Simulation summary

r2SCAN ΔSCF on r2SCAN+rVV10 geometries gives a surface Ni atom (bonded to 6 Al and 4 Ni, and to Sn of the adsorbate; 0.2 Å below the adsorbate-free surface's top heavy atom) beside intact adsorbed SnCl4 on pristine NiAl(110) (adsorbate coverage of 1.08 per nm²) (remark: its lab check passed, but had no case like this; partly dissociated, with a bond stretched by over 18%; at best metastable, as a reacted form is lower) a core-level Ni 2p3/2 binding energy (from the Fermi level, calibrated to one measured line) of 853.05 eV, a core-level Ni 2p3/2 binding-energy shift (relative to the substrate's own line) of 0.18 eV, an initial-state part of the Ni 2p3/2 shift (relative to the substrate's own line) of 0.12 eV and a final-state (screening) part of the Ni 2p3/2 shift (relative to the substrate's own line) of 0.06 eV.

PBEsol on r2SCAN+rVV10 geometries gives a freestanding (001)-oriented HfO2 thin film 6 cation layers thick, cut from the ferroelectric orthorhombic Pca2_1 phase (polar axis c, with 1 × (3 O replaced by 2 N) on each face per 26 Å² cell, faces named by its polarization as cut) (remark: not checked against measurements; the film left that phase as it relaxed, and what it became depends on the search; rough, as the bare film leaves this phase) an energy change from the bare film (per 3 O replaced by 2 N, taking up NH3 and giving off H2O, negative if favorable) of 5.149 eV.

RPBE//r2SCAN+rVV10 gives the reaction OctSH → C8H17S* + H* (by C-H scission; OctSH = 1-octanethiol) on bare Ru(0001) (1.57 nm² cell) (remark: r2SCAN+rVV10 missed its lab check on barriers) a transition-state energy (relative to the separated reactants) of 0.84 eV.

DFT-r2SCAN gives a substitutional Re impurity at the Zn site (ReZn) in IGZO (ZnInGaO4) (space group R3m) a distance from the Re atom to its nearest neighbour, O (charge +2) of 1.89 Å and a displacement of the Re atom from the lattice site (charge +2) of 0.17 Å.

transition-state theory on optB88-vdW//r2SCAN+rVV10 predicts that the reaction O-[C3H9Si]* + Zr(NMe2)4 → O-Zr(NMe2)3* + [C3H9Si]NMe2 (Zr(NMe2)4 = tetrakis(dimethylamido)zirconium) at a full inhibitor layer of (dimethylamino)trimethylsilane (bound by SiMe3(NMe2) + H* → SiC3H9* + C2H7N; 2.8 per nm²) on amorphous SiO2 with 4.1 OH per nm² (1.45 nm² cell, gas at 10 Pa) (remark: not checked against measurements; one patch of a glass that a learned potential made; the slab has a lower form; with estimated vibrations) has a log10 of the net rate per site in s⁻¹, ignoring competing reactions (150 °C) of -22.0, a log10 of the net rate per site in s⁻¹, ignoring competing reactions (250 °C) of -19.0 and a log10 of the net rate per site in s⁻¹, ignoring competing reactions (350 °C) of -17.0.

non-spin-polarized r2SCAN+rVV10//rev-vdW-DF2 predicts that the reaction C2H4* → 2 CH2* on Al3Ti(110) (remark: the same calculation in rev-vdW-DF2 missed its lab check; these minima needn't be the lowest) has a forward barrier from the local minimum just before the transition state of 1.036 eV and a reverse barrier from the local minimum just after the transition state of 1.368 eV.

r2SCAN ΔSCF on r2SCAN+rVV10 geometries predicts that an Al atom (in C2H7AlN; bonded to N and C, and to 2 N of the surface) of the adsorbed product of the step N-AlEt2* + NH3 → N-AlEt(NH2)* + C2H6 (earlier: AlEt3 monomer binds at N-H and loses Et as C2H6) on NH2/H-terminated AlN(10-10) (one NH2 on each top-layer Al, one H on each top-layer N) (adsorbate coverage of 1.08 per nm²) (remark: its lab check passed, but had no case like this; the product may have lower forms) has a core-level Al 2p3/2 binding-energy shift (relative to the substrate's own line) of -0.20 eV, an initial-state part of the Al 2p3/2 shift (relative to the substrate's own line) of -0.56 eV and a final-state (screening) part of the Al 2p3/2 shift (relative to the substrate's own line) of 0.36 eV.

rev-vdW-DF2 gives H2 adsorbed on Si-terminated TiSi(210) (axes b < c < a) (remark: this method missed its lab check on binding energies) a harmonic free energy of adsorption at 10 Pa (200 °C) of 0.62 eV, a harmonic free energy of adsorption at 10 Pa (300 °C) of 0.81 eV and a harmonic free energy of adsorption at 10 Pa (400 °C) of 1.01 eV.

scalar-relativistic Hartree-Fock predicts that the isolated neutral Rh–Re diatomic system (lowest electronic state found, unrestricted calculation) (remark: unlike r2SCAN's) has a net number of unpaired spins (0.8 Å apart) of 6, a net number of unpaired spins (0.9 Å apart) of 6, a net number of unpaired spins (1 Å apart) of 6, a net number of unpaired spins (1.1 Å apart) of 6, a net number of unpaired spins (1.2 Å apart) of 6 and a net number of unpaired spins (2.2 Å apart) of 6.

transition-state theory on optB88-vdW//r2SCAN+rVV10 (no better than guessing on published processes) predicts that the initial uptake of isopropoxodimethylaluminium after the inhibitor (dimethylamino)trimethylsilane (100 Pa; a full layer wherever it stays) on bare Ru(0001) versus amorphous Al2O3 with 7.2 OH per nm² (precursor at 10 Pa) (remark: r2SCAN+rVV10 missed its lab check on sticking probabilities; first steps on ideal surfaces, not a film's selectivity; one patch of a glass that a learned potential made; the slab has a lower form; this approach missed its lab check on selectivity; uptake on Ru(0001) is rough) has a log10 of the uptake rate on Ru(0001) over that on Al2O3 (150 °C) of -0.4.

LAK + Boltzmann transport with a constant mean free path predicts that Zr2TlC (space group P63/mmc) (r2SCAN structure) (remark: the same calculation in r2SCAN missed its lab check; so anisotropic that a polycrystal's value can lie far from the mean) has an ordinary weak-field Hall coefficient at 295 K (negative if electron-like) (field along a) of 12.9 ×10⁻¹⁰ m³/C, an ordinary weak-field Hall coefficient at 295 K (negative if electron-like) (field along c) of 5.22 ×10⁻¹⁰ m³/C and an ordinary weak-field Hall coefficient at 295 K (negative if electron-like) (averaged over directions) of 10.3 ×10⁻¹⁰ m³/C.

DFT-HSE06 predicts that an interstitial H atom (H_i) in cuprite (red copper oxide) has a zero phonon line (hole capture at charge -1) of 1.59 eV, a relaxation energy (hole capture at charge -1) of 0.37 eV, a mean phonon energy (hole capture at charge -1) of 34 meV, a classical barrier to nonradiative capture (hole capture at charge -1) of 1.00 eV, an emission peak if radiative (hole capture at charge -1) of 1.22 eV and an emission width at 300 K (hole capture at charge -1) of 0.35 eV.

DFT-PBEsol gives Be/Sn co-substituted wurtzite GaN with cation-site fractions of 12.5% Be and 12.5% Sn (σ = 0, single SQS configuration, Ga36Be6Sn6N48) (remark: not checked against measurements) a longitudinal sound speed along c at open circuit of 7.65 km/s.

RPBE//rev-vdW-DF2 predicts that an adlayer of cod on Al/Ir-terminated IrAl(110) (1.02 nm² cell, cod: 1,5-cyclooctadiene) (remark: not checked against measurements; a forced packing, past saturation) has a mean adsorption energy per adsorbate (negative if bound) (3.9 per nm²) of 1.37 eV.

RPBE on rescaled PBEsol geometries gives the Ru solute atom at the (100) surface of copper (Cu) (space group Fm-3m) ((9 -1 1) vicinal slab, no reconstruction, steps ∥ [011], terraces 11.4 Å across, 1 Ru/7.6 Å of step, Ru-for-Cu substitution in the surface layer at the step foot) (remark: relaxed with another moment than this method's) a magnetic moment of Ru of 0.0 μB.

ωB97X-D3(BJ) predicts that gaseous RhCl(CO)2⁺ (doublet, cation of: dicarbonylchlororhodium) has a lowest Hirshfeld spin population on one carbonyl ligand of 0.00 and a highest Hirshfeld spin population on one carbonyl ligand of 0.02.